Simulation summary

DFT-PBEsol run on RuAl (space group Pm-3m), random distribution of Cu on the Ru sublattice, defect-to-lattice-site ratio 11.8:100, corresponding to 24% of the ruthenium positions finished: d_min(Cu–Cu) = 2.90 Å, shortest Cu–Ru distance = 2.80 Å, shortest Cu–Al distance = 2.50 Å, d_min(Ru–Ru) = 2.92 Å, shortest Ru–Al distance = 2.45 Å, d_min(Al–Al) = 2.78 Å
ωB97M-V//ωB97X-D3(BJ) run on the gas-phase dissociation AlH(OEt)⁻ → Al(OEt) + H⁻ (remark: not checked against measurements) finished: E_diss at 0 K = 1.76 eV
rev-vdW-DF2 run on N(CH3)3 adsorbed on Al-terminated Al3Ta(110) (remark: this method missed its lab check on binding energies) finished: harmonic Gibbs free energy of adsorption at 10 Pa and 200 °C = 0.20 eV, harmonic Gibbs free energy of adsorption at 10 Pa and 300 °C = 0.45 eV, harmonic Gibbs free energy of adsorption at 10 Pa and 400 °C = 0.69 eV
r2SCAN+rVV10 run on Pbcn HfO₂ (100) slab in vacuum (6 cation layers), top and bottom surfaces each with 2 H₂O added per 30 Å², Miller indices of the 4.9 × 5.7 × 5.2 Å cell (remark: not checked against measurements; sensitive to the arrangement of H; the k-mesh can miss a band edge) finished: electron affinity from the bulk CBM, averaged over both surfaces = 2.18 eV
LC-ωPBE-D3(BJ)/SMD//B3LYP-D4 run on the aqueous cleavage of the Si-Si bond of SiH3-SiH3 (a cluster model of silicon) by acid hydrolysis with H3O⁺, 3 further explicit waters, etchant at 1 mol/L, direct path with no adduct (remark: this method missed its lab check; the change with temperature is unreliable; probably too high, as the hydronium must stay beside the bond) finished: log10 of the reaction rate per bond in 1/s from the Eyring equation at 80 °C with 1 M etchant = -15.3, log10 of the reaction rate per bond in 1/s from the Eyring equation at 160 °C with 1 M etchant = -11.7
LAK on r2SCAN geometries run on amorphous In-Zn oxide (In:Zn = 1:1), Zn atom (neighbours O at 1.96, 1.98, 1.98 and 2.04 Å; H at 1.71 Å; nearest metal Zn at 2.71 Å; 1.71 Å from the defect) at interstitial H (charge 0; as H on metal; nearest metals Zn at 1.7 Å, In at 2.1 Å, Zn at 2.4 Å, Zn at 2.9 Å and In at 3.0 Å) (remark: a learned potential made the glass; the structure isn't a minimum in HSE06; the isotropic part lacks core polarization; this form is never the stable one in HSE06) finished: ⁶⁷Zn isotropic hyperfine parameter A_iso = -55.6 MHz, ⁶⁷Zn hyperfine tensor eigenvalue closest to zero = -37.1 MHz, zinc-67 principal hyperfine parameter A of intermediate magnitude = -55.5 MHz, ⁶⁷Zn hyperfine tensor eigenvalue of greatest magnitude = -74.2 MHz
rev-vdW-DF2 run on RuO(tmm) adsorbed on Ru(10-11), tmm: trimethylenemethane finished: shortest Ru-Ru bond length at the adsorbate/surface interface = 2.47 Å, shortest adsorbate-to-substrate C–Ru bond distance = 2.13 Å, shortest adsorbate-to-substrate O–Ru bond distance = 2.04 Å, d(Ru–C) in the adsorbate = 2.08 Å, longest intra-adsorbate C-C bond length = 1.48 Å, d(Ru–O) in the adsorbate = 1.98 Å
DFT-r2SCAN run on a Zn vacancy with added 2 H near the interface of amorphous Al2O3 on amorphous InGaZn4O7, 2.4 Å into the amorphous InGaZn4O7 from interface 1 (remark: one site in one model; includes a wider rearrangement of the stack; not checked against measurements) finished: passivation reaction energy referenced to H₂ molecules, with the Fermi level at mid-gap of amorphous InGaZn₄O₇ (negative = exothermic) = -4.01 eV